DFT results

Compound; Symmetry; Case; Method; Remark; Result
Ir5Au; Cmmm; +2% biaxial strain in the (100) plane; GGA-PBEsol; -; average volume per atom 15 A^3/atom
C₄H₁₀Cl₂N₁₀Zn; C2/c; -; HISS; -; calculated band gap 6.4 eV
ordered GeSe₀.₂₅Te₀.₇₅; Pmc2₁; +3% biaxial (001) strain at constant perpendicular cell length; r²SCAN+rVV10; -; calculated E_g^dir 0.702 eV
CaCoNiGe₂ (calcium cobalt nickel germanide); I4̄m2; -; GGA-PBEsol; without LO-TO splitting; ω_max(Γ) 279 cm^-1